Computed values

orthorhombic antimony (Sb) (space group Imm2, orthorhombic) by HSE → calculated VBM–CBM gap 0.0 eV [experimental value: Sb (amorphous): band gap = 0.1 eV]
orthorhombic CoF$_{7}$Li$_{4}$ (space group Imm2, orthorhombic) by HSE → calculated VBM–CBM gap 4.2 eV
monoclinic Br$_{5}$LiPa (space group C2/c, monoclinic) by HSE → calculated VBM–CBM gap 3.3 eV
rhombohedral O$_{12}$PuRb$_{2}$Ta$_{3}$ (space group R-3m, rhombohedral) by r2SCAN+U → calculated VBM–CBM gap 1.5 eV
Ba3Lu2UO9 (space group P-3m1) by HSE → calculated VBM–CBM gap 3.5 eV
CsTl2ZnF5 (space group I4/mcm) by r²SCAN → calculated VBM–CBM gap 3.5 eV
Fr3CuF6 (space group P-1) by HSE → calculated VBM–CBM gap 4.1 eV
tetragonal GeMg$_{2}$P$_{2}$Rh$_{5}$ (space group P4/mbm, tetragonal) by r²SCAN → calculated VBM–CBM gap 0.0 eV
monoclinic InO$_{6}$Sr$_{2}$W (space group P2$_{1}$/c, monoclinic) by r2SCAN+U → calculated VBM–CBM gap 1.5 eV
hexagonal AgHf$_{5}$Sn$_{3}$ (space group P6$_{3}$/mcm, hexagonal) by r²SCAN → calculated VBM–CBM gap 0.0 eV
YAgTe2 (space group P-421m) by HSE → calculated VBM–CBM gap 1.4 eV
hexagonal C$_{3}$InTa$_{4}$ (space group P6$_{3}$/mmc, hexagonal) by r²SCAN → calculated VBM–CBM gap 0.0 eV
rhombohedral Cs$_{3}$Se$_{8}$ThU$_{3}$ (space group R-3m, rhombohedral) by HSE → calculated VBM–CBM gap 0.8 eV
triclinic Er(ClO$_{4}$)$_{3}$·H$_{2}$O (space group P-1, triclinic) by HSE (remark: 4f levels left out) → calculated VBM–CBM gap 7.7 eV
triclinic CrO$_{7}$P$_{2}$Zn (space group P-1, triclinic) by HSE → calculated VBM–CBM gap 4.3 eV
monoclinic In$_{2}$Pd$_{8}$Sb (space group C2/m, monoclinic) by r²SCAN → calculated VBM–CBM gap 0.0 eV
monoclinic Br$_{6}$HgK$_{2}$Tl$_{2}$ (space group C2/m, monoclinic) by HSE → calculated VBM–CBM gap 2.8 eV
rhombohedral BaF$_{6}$Se (space group R-3m, rhombohedral) by HSE → calculated VBM–CBM gap 5.2 eV
tetragonal Ca$_{2}$MgPd$_{3}$Sb$_{4}$ (space group P-4m2, tetragonal) by HSE → calculated VBM–CBM gap 0.0 eV
tetragonal BaF$_{11}$Tc$_{2}$ (space group I4/mcm, tetragonal) by HSE → calculated VBM–CBM gap 0.6 eV
Ca2TeAt2 (space group P-3m1) by HSE → calculated VBM–CBM gap 3.2 eV
Ag3CuSe2 (space group I4132) by HSE → calculated VBM–CBM gap 0.6 eV
PrBi2O4Cl (space group P4/mmm) by HSE (remark: 4f levels left out) → calculated VBM–CBM gap 2.2 eV
BaSrAg10 (space group Pmmm) by r²SCAN → calculated VBM–CBM gap 0.0 eV
orthorhombic AuK$_{2}$P (space group Cmcm, orthorhombic) by r2SCAN+rVV10 → calculated VBM–CBM gap 1.1 eV
monoclinic C$_{2}$H$_{5}$N$_{9}$O (space group P2$_{1}$/c, monoclinic) by HSE → calculated VBM–CBM gap 5.2 eV
tetragonal PSZr (space group P4/nmm, tetragonal) by HSE → calculated VBM–CBM gap 0.0 eV
C7H11NOS (space group P-1) by HSE → calculated VBM–CBM gap 5.2 eV
orthorhombic CrPd$_{4}$Pt$_{3}$ (space group Immm, orthorhombic) by r²SCAN → calculated VBM–CBM gap 0.0 eV
tetragonal OPRhU (space group P4/nmm, tetragonal) by r²SCAN → calculated VBM–CBM gap 0.0 eV
monoclinic Mn$_{2}$Na$_{3}$ScSe$_{6}$ (space group C2/m, monoclinic) by HSE → calculated VBM–CBM gap 0.0 eV
YPoBr (space group Pmmn) by HSE → calculated VBM–CBM gap 1.4 eV